DFT results

Compound	Symmetry	Case	Functional	Remark	Result
Rh2Cu2Zn3	R-3m	-	HSE03	-	elastic modulus C<sub>33</sub> 232.9 GPa; elastic modulus C<sub>44</sub> 33.54 GPa; Poisson's ratio (Voigt–Reuss–Hill average) 0.363
ZrTi7C4	Pm	neutral C vacancy (site 1 of 3), 36-atom cell	r²SCAN+SOC	-	DOS within ~0.4 eV of E<sub>F</sub> 0.685 states/eV per atom
Zr<sub>6</sub>NbC<sub>7</sub>	R-3m	Hf<sub>Zr</sub> defect (site 1 of 3), 1 in 18	GGA-PBEsol	-	DOS within ~0.4 eV of E<sub>F</sub> 0.219 states/eV per atom
CaF2-type nickel disilicide	-	W<sub>Ni</sub> defect, 1 in 16	GGA-PBEsol	doubtful	DOS within ~0.4 eV of E<sub>F</sub> 0.315 states/eV per atom
ordered Si<sub>0.5</sub>Ge<sub>0.5</sub>	P4<sub>1</sub>22	neutral Si<sub>Ge</sub> defect, 64-atom cell	r²SCAN	-	mean outward displacement of first-shell atoms from the defect site -0.037 angstrom; greatest distance moved by any host atom 0.037 angstrom
Pd<sub>2</sub>Au<sub>2</sub>Ag<sub>3</sub> (001) surface	C2/m	12.5 Å film	r²SCAN+SOC	doubtful: it includes the strain energy of another functional's geometry	surface energy 1.21 J m-2
matlockite-type europium oxide chloride	-	neutral Li<sub>i</sub> defect, 24-atom cell	r²SCAN	-	DOS within ~0.4 eV of E<sub>F</sub> 0.511 states/eV per atom; spin polarization ratio near the Fermi energy 100 %; M<sub>tot</sub> per cell 49 μ_B; largest local magnetic moment (spin contribution) 5.975 μ_B
SrSn<sub>2</sub>O<sub>3</sub>	Cmcm	-	MACE-MPA-0 (machine-learned potential)	-	shear modulus (VRH average) 24.71 GPa; Hill-averaged Young's modulus 61.66 GPa; ω<sub>max</sub>(Γ) of the simulation cell 538.2 1/cm; Poisson's ratio (Voigt–Reuss–Hill average) 0.248; longitudinal sound velocity v<sub>l</sub> (polycrystalline) 3.724 km/s; S-wave velocity of the polycrystalline material 2.157 km/s
Mg<sub>4</sub>ScRh<sub>5</sub> (110) surface	P4/mmm	6.6 Å film	HSE	-	DOS within ~0.2 eV of E<sub>F</sub> 0.562 states/eV per atom
MnFeAl<sub>2</sub>	-	slab cut parallel to the (110) plane, about 8 Å thick, with Cr for the outermost Fe	GGA-PBEsol	-	DOS within ~0.2 eV of E<sub>F</sub> 0.754 states/eV per atom; spin polarization ratio near the Fermi energy 23.59 %; largest local magnetic moment (spin contribution) 2.650 μ_B
ordered Ba<sub>0.75</sub>Sr<sub>0.25</sub> (100) surface	C2/m	6.1 Å film	r²SCAN	-	work function φ 2.22 eV
CaRh<sub>4</sub>P<sub>3</sub>	P4/mmm	-	SCAN	-	DOS within ~0.4 eV of E<sub>F</sub> 0.346 states/eV per atom
Mo<sub>4</sub>RuRh<sub>7</sub>Co<sub>4</sub>	Fmm2	-	r²SCAN	-	DOS within ~0.4 eV of E<sub>F</sub> 0.921 states/eV per atom
Ir<sub>3</sub>RhAl<sub>4</sub> (100) surface	I4/mmm	10.6 Å film	SCAN+rVV10	doubtful: it includes the strain energy of another functional's geometry	surface energy 2.56 J m-2
Sr<sub>2</sub>CrN<sub>3</sub> (001) surface	P-1	18.1 Å film	HISS	-	computed energy band gap 2.65 eV
TiMo<sub>5</sub>Al<sub>2</sub>	R-3m	neutral Vac<sub>Mo</sub> defect (next to 4 Al, 9 Mo and 1 Ti), 32-atom cell, from the pure elements	r²SCAN+SOC	doubtful: it includes the strain energy of another functional's geometry	formation enthalpy 0.56 eV